Simulation summary

crystal & space group & system & method & remark & normal Hall coefficient at 295 K (low field along a, negative for n-type conduction) [×10⁻¹⁰ m³/C] & ordinary weak-field Hall coefficient at 295 K with the field along the c axis (negative for electron-like carriers) [×10⁻¹⁰ m³/C] & ordinary R_H at 295 K (low-field limit, directional average, negative if electron-like) [×10⁻¹⁰ m³/C] \\
\hline
LuAuGe & P63mc & r2SCAN structure & r²SCAN + spin-orbit coupling + Boltzmann transport with a constant relaxation time & the same calculation in r2SCAN missed its lab check on Hall coefficients for a constant mean free path; the mean Hall coefficient's sign depends on the scattering that is assumed & 146 & 176 & 156 \\